Simulation summary

r2SCAN gives ZnAl4O7 (space group C2/c) (remark: without LO-TO splitting) a highest optical phonon frequency at Γ of 912 cm-1.
r2SCAN predicts that TaVO5 (space group Pnma) (remark: has imaginary modes; without LO-TO splitting) has a highest optical phonon frequency at Γ of 1071 cm-1.
r²SCAN+U gives Li8CoO6 (space group P63cm) (remark: without LO-TO splitting) a highest optical phonon frequency at Γ of 729 cm-1.
r2SCAN gives CaTi2WO8 (space group C2/m) (remark: without LO-TO splitting) a highest optical phonon frequency at Γ of 909 cm-1.